First-principles data

(110)-oriented FeRu surface (P4/mmm, #123), 3.6 Å film by PBEsol (remark: doubtful) → mean distance to the closest neighbouring atom 2.311 Å, distance between the top and bottom atomic planes of the slab 1.722 Å, shortest nearest-neighbor distance 2.272 Å
(100)-oriented SnGeO4 surface (Cmmm, #65), 6.5 Å film by PBEsol → mean distance to the closest neighbouring atom 1.894 Å, distance between the top and bottom atomic planes of the slab 6.319 Å, shortest nearest-neighbor distance 1.778 Å
(010)-oriented ZrTiSi4 surface (Amm2, #38), 3.6 Å film by PBEsol → mean distance to the closest neighbouring atom 2.441 Å, distance between the top and bottom atomic planes of the slab 2.752 Å, shortest nearest-neighbor distance 2.367 Å
(101)-oriented CuAl2-type Zr2Ni surface, 4.1 Å film by PBE → mean distance to the closest neighbouring atom 2.518 Å, distance between the top and bottom atomic planes of the slab 2.462 Å, shortest nearest-neighbor distance 2.445 Å
TaZrCu (I4mm), (100) surface, 5.8 Å film by PBEsol → mean distance to the closest neighbouring atom 2.639 Å, distance between the top and bottom atomic planes of the slab 4.544 Å, shortest nearest-neighbor distance 2.441 Å
MgCuAl2 (Cmcm), (001) surface, 7.0 Å film by r2SCAN → mean distance to the closest neighbouring atom 2.471 Å, distance between the top and bottom atomic planes of the slab 6.010 Å, shortest nearest-neighbor distance 2.404 Å
(11-20)-oriented CoAg surface (R-3m, #166), 6.8 Å film by PBE → mean distance to the closest neighbouring atom 2.509 Å, distance between the top and bottom atomic planes of the slab 5.745 Å, shortest nearest-neighbor distance 2.270 Å
BiSbTe3 (P21/m, #11), 2D sheet, 2 layers by PBE+D3(BJ) → mean distance to the closest neighbouring atom 3.030 Å, z_max − z_min of the atomic positions 17.58 Å, average interlayer spacing 10.11 Å
(11-20)-oriented Cd2AsCl surface (P3m1, #156), 8.8 Å film by PBEsol → mean distance to the closest neighbouring atom 2.554 Å, distance between the top and bottom atomic planes of the slab 7.785 Å, shortest nearest-neighbor distance 2.504 Å
(0001)-oriented alpha-quartz SiO2 surface, 9.1 Å film by PBEsol → mean distance to the closest neighbouring atom 1.603 Å, distance between the top and bottom atomic planes of the slab 8.179 Å, shortest nearest-neighbor distance 1.529 Å
(100)-oriented Zr3RhCu2 surface (Cmmm, #65), 4.5 Å film by PBEsol → mean distance to the closest neighbouring atom 2.610 Å, distance between the top and bottom atomic planes of the slab 2.619 Å, shortest nearest-neighbor distance 2.560 Å
6R-TaSe2 (R3m), sheet, 1 layer by PBE+D3(BJ) → mean distance to the closest neighbouring atom 2.600 Å, z_max − z_min of the atomic positions 3.334 Å, cell length a 3.456 Å
ScAlN2, film, in (11-20) orientation,, about 9 Å thick ({110} on the underlying cubic axes), with Ga for the outermost Al by PBE → mean distance to the closest neighbouring atom 2.038 Å, z_max − z_min of the atomic positions 7.722 Å, nearest-neighbour separation between a substitutional atom and the host film 2.013 Å
(11-20)-oriented Nb2CN surface (P-6m2, #187), 7.4 Å film by PBEsol → mean distance to the closest neighbouring atom 2.128 Å, distance between the top and bottom atomic planes of the slab 5.755 Å, shortest nearest-neighbor distance 2.025 Å
TiGeSi (F222), (110) surface, 4.2 Å film by PBEsol → mean distance to the closest neighbouring atom 2.502 Å, distance between the top and bottom atomic planes of the slab 3.229 Å, shortest nearest-neighbor distance 2.496 Å
chalcopyrite CuGaS2 (I-42d), (110) surface, 11.3 Å film by r2SCAN → mean distance to the closest neighbouring atom 2.251 Å, distance between the top and bottom atomic planes of the slab 10.08 Å
In2Sn (C2/m), (010) surface, 5.0 Å film by PBEsol → mean distance to the closest neighbouring atom 3.140 Å, distance between the top and bottom atomic planes of the slab 3.266 Å, shortest nearest-neighbor distance 3.051 Å
(11-20)-oriented Pd2SeTe surface (P-6m2, #187), 8.1 Å film by PBE → mean distance to the closest neighbouring atom 2.626 Å, distance between the top and bottom atomic planes of the slab 6.323 Å, shortest nearest-neighbor distance 2.536 Å
Pd (Fm-3m), (001) surface, 9.7 Å film by PBEsol → mean distance to the closest neighbouring atom 2.726 Å, distance between the top and bottom atomic planes of the slab 7.683 Å, shortest nearest-neighbor distance 2.723 Å
(010)-oriented Ga2AlN3 surface (Imm2, #44), 4.8 Å film by PBE → mean distance to the closest neighbouring atom 1.871 Å, distance between the top and bottom atomic planes of the slab 3.166 Å, shortest nearest-neighbor distance 1.856 Å
(11-20)-oriented Al4P2AsSb surface (R3m, #160), 6.1 Å film by PBE → mean distance to the closest neighbouring atom 2.426 Å, distance between the top and bottom atomic planes of the slab 5.053 Å, shortest nearest-neighbor distance 2.332 Å
CoAl, film, in (110) orientation,, about 10 Å thick, with Ti for the outermost Al by PBEsol → mean distance to the closest neighbouring atom 2.427 Å, z_max − z_min of the atomic positions 8.267 Å, nearest-neighbour separation between a substitutional atom and the host film 2.460 Å
(100)-oriented B3NP2 surface (Imm2, #44), 9.0 Å film by r2SCAN → mean distance to the closest neighbouring atom 1.668 Å, distance between the top and bottom atomic planes of the slab 7.876 Å, shortest nearest-neighbor distance 1.450 Å
PdSe2 (Pa-3), (010) surface, 9.5 Å film by PBEsol → mean distance to the closest neighbouring atom 2.450 Å, distance between the top and bottom atomic planes of the slab 7.706 Å, shortest nearest-neighbor distance 2.387 Å